The reaction Sc* + 3 F* + 3 CH3SH(g) → Sc vacancy + Sc(SCH3)3(g) + 3 HF(g) at a top Sc atom (originally bonded to 5 F) on ScF3(100) slab at its fivefold-coordinated site (1.62 nm² surface cell) was studied in ωB97M-V//r2SCAN+rVV10 (remark: r2SCAN+rVV10 missed its lab check on which materials etch; includes a rearrangement of the surface; the vacancy's form may be peculiar to r2SCAN+rVV10), where its total reaction energy per atom removed equals 8.40 eV. Within DFT (r2SCAN), CoAl (Pm-3m) (in tension along [110], other stresses relaxed) (remark: run without spin, though a magnetic state lies lower at the highest stress; past the first instability in r2SCAN) is found to have a lateral strain ε_lat normal to the plane containing the load axis and [001] at 12.5% longitudinal tensile strain of -0.9 %, a lateral strain ε_lat normal to the plane containing the load axis and [001] at 15% longitudinal tensile strain of -1.1 %, a lateral strain ε_lat normal to the plane containing the load axis and [001] at 17.5% longitudinal tensile strain of -1.2 %, a lateral strain ε_lat normal to the plane containing the load axis and [001] at 20% longitudinal tensile strain of -1.4 %, a lateral strain ε_lat normal to the plane containing the load axis and [001] at 22.5% longitudinal tensile strain of -1.5 % and a lateral strain ε_lat normal to the plane containing the load axis and [001] at 25% longitudinal tensile strain of -1.7 %. Iron substituting for dysprosium in bixbyite Dy2O3 (8a site, CN = 6 (O), d_avg = 2.28 Å) was studied in DD-RSH-CAM (remark: this method missed its lab check on levels), where its emission FWHM at room temperature for hole capture in charge state -1 equals 0.73 eV. the aqueous conversion of [Cr(C2H7NO)(C2H8NO)(OH)(H2O)2]³⁺ (octahedral, quartet, ligand bound by 2 alcohol OH and 1 amine N, protonated at amine N and coordinated alcohol O ×2) to [Cr(C2H7NO)(C2H8NO)(OH)(H2O)3]³⁺ (octahedral, quartet, ligand bound by 1 alcohol OH and 1 amine N, protonated at alcohol O, amine N and coordinated alcohol O) (balanced by liquid water; ligand, in any protonation state: ethanolamine) was studied in r2SCAN-D4/SMD//B3LYP-D4 with no outer waters (remark: not checked against measurements), where its ΔG⦵ at 25 °C equals 7.8 kJ mol⁻¹. Within r2SCAN+rVV10, the etch step *OH + *OH → *O + H2O(g) (H2O forming from OH and a neighbouring OH; once the site has reacted with 2 HBr) on clean IrO2(110) (1.20 nm² surface cell) is found to have an interatomic O-H distance in the activated complex (bond made by the reaction) of 1.32 Å, an O-H separation at the saddle point (bond broken in the reaction) of 1.20 Å, an O-Ir distance at the transition state, a bond that the reaction breaks, shorter of two of 2.07 Å, an O-Ir interatomic distance at the saddle point, longer of two bonds the reaction breaks of 3.20 Å and a lower bound on the imaginary frequency of the transition state of 1406 cm-1. Within r2SCAN+rVV10 on rev-vdW-DF2 geometries, an ordered monolayer of the thiol C11H25NS (R-SH → RS* + ½ H2, R = 11-aminoundecyl) on pristine Ir(111) (areal density 4.49 nm⁻², 2-molecule supercell) (remark: not checked against measurements) is found to have a bare-surface work function Φ0 of 5.64 eV. Within HISS, O interstitial near the amorphous HfO2/amorphous InGa3Zn2O8 interface (1.1 Å inward from interface 1 in amorphous InGa3Zn2O8, bonded to 1 Hf + 1 O at q = +2 and to 1 Ga + 1 Hf + 1 In at q = -2) (remark: one site in one model; shallow levels aren't counted; includes a wider rearrangement of the stack) is found to have a thermodynamically stable charge state with EF at the valence band maximum of amorphous InGa3Zn2O8 of 2 e and a stable charge state with the Fermi level at the conduction band minimum of a-InGa3Zn2O8 of -2 e. Cd on Al's site in In3AlAs4 (P-43m) (an ordered alloy) was studied in DD-RSH-CAM, where its r_min(Cd–As), charge state q = -1 equals 2.63 Å and its Cd dopant offset from the lattice site at q = -1 equals 0.01 Å. the Si-O bond cleavage of Si(OH)3-OH by aqueous OH⁻ (no added explicit waters, c(etchant) = 1 mol dm⁻³, via an associative pathway) was studied in B3LYP-D4/C-PCM (remark: this method missed its lab check; with so few waters the barrier may be far off), where its Gibbs energy change at 25 °C on going from the structure at the foot of the ωB97M-V barrier to the one at its top equals 68.8 kJ mol⁻¹. Within DD-r2SCAN, the vacancy-magnesium pair (V_Al–Mg_Al) in wurtzite AlN (total magnetic moment 3 μB for q = -1 and 2 μB for q = -2) (remark: the spin is unsure; the pair isn't bound at some charges; such values missed their lab check) is found to have a relaxation energy in charge state -1, from the equilibrium geometry of charge state -2 of 0.69 eV, a Huang-Rhys parameter for charge state -1, from the relaxed geometry of charge state -2 of 10, a 1D effective phonon energy ħΩ, charge -1, -1/-2 CCD of 58 meV, a relaxation energy in charge state -2, from the equilibrium geometry of charge state -1 of 0.74 eV, a Huang-Rhys parameter for charge state -2, from the relaxed geometry of charge state -1 of 11 and a 1D effective phonon energy ħΩ, charge -2, -1/-2 CCD of 61 meV. Within LAK on r2SCAN geometries, an H atom (of a hydroxyl; nearest O at 0.982 and 1.98 Å; its O has Zn at 2.07 Å (which has 5 O), Zn at 2.17 Å (4 O), In at 2.21 Å (5 O)) at interstitial H (charge -1; as a hydroxyl; nearest metals In at 2.4 Å, In at 2.5 Å, Zn at 2.6 Å, Zn at 2.8 Å and In at 3.0 Å) in amorphous In-Zn oxide (In:Zn = 1:3) (remark: such values missed their lab check, which had only other elements; a learned potential made the glass; it may ionize in a larger cell; metals trap two of the electrons, and in HSE06 such forms are almost never as stable as charge +1) is found to have a C_Q(²H) of 0.245 MHz and an EFG asymmetry parameter η of 0.11. Within LAK on r2SCAN geometries, a Ga atom (bonded to 4 O at 1.78 to 1.89 Å) (the lower in coupling of 2 such) in amorphous Ga-Zn oxide (Ga:Zn = 1:1) (defect-free, quenched sample 4) (remark: such values missed their lab check; a learned potential made the glass) is found to have a C_Q(⁷¹Ga) of -18.6 MHz. A C atom (in CHO2; bonded to H and 2 O) of reacted HCOOH (split into CHO2 (on Ga) and H (on N)) on bare GaN(10-10) (coverage 1.01 per nm²) was studied in r2SCAN ΔSCF on r2SCAN+rVV10 geometries (remark: not checked against measurements; other products may be lower), where its C 1s initial-state CLS relative to the C bonded to H and 2 O in the free HCOOH molecule equals 0.75 eV. Within LAK with a full core hole on r2SCAN geometries, an O atom (neighbours Ga at 1.86 Å (which has 4 O), Ga at 1.87 Å (4 O), Ga at 1.90 Å (4 O)) in Ga2O3 (amorphous) (quenched sample no. 7, free of defects, convolved with a 1 eV broadening function, energies calibrated on the observed peak of ZnO) (remark: not checked against measurements; a learned potential made the glass) is found to have an oxygen K-edge photoabsorption cross section at peak 1 of 3 of 1.16 Mb, a X-ray absorption cross-section σ at the 2nd of 3 O K-edge peaks of 1.14 Mb and a photoabsorption cross-section σ at the 3rd of 3 O K-edge peaks of 0.37 Mb. Within a mean-field microkinetic model on rev-vdW-DF2 (worse than guessing on published processes), the Ru(C6H6)(chd)/O2 thermal ALD process for Ru on Ru(10-11) (doses: 10 Pa for 2 s then 100 Pa for 10 s, with 5 s purges, chd: 1,3-cyclohexadiene) (remark: this model missed its lab check; the model has no sink for the precursor's carbon, so any that stays limits growth; saturation is unsure, as dense layers rebuild the surface; self-limited growth) is found to have a net Ru GPC at 300 °C of 2.3 atoms/nm² and a net Ru GPC at 400 °C of 2.6 atoms/nm². Within LAK on r2SCAN geometries, a Zn atom (bonded to 3 O at 1.85 to 1.93 Å) in amorphous GaZnO_x (Ga/Zn = 2/1) (defect-free, melt-quenched sample 8) (remark: such values missed their lab check; a learned potential made the glass) is found to have a ⁶⁷Zn C_Q of 48.1 MHz.